Simulation summary

HISS predicts that TaAu4 in I4/m has a computed Eg of 0.0 eV.